Calculated properties

At the r²SCAN level, Si_Ru at the Σ7 (321)[1̄11] STGB in CsCl-type RuAl (1.0 solute atoms per nm²) shows a nearest-neighbor Si-Ru distance (shortest) of 2.51 Å, a nearest-neighbor Si-Al distance (shortest) of 2.52 Å, a Si solute Bader net charge of -0.88 e and an expansion normal to the boundary relative to the clean boundary of 0.01 Å.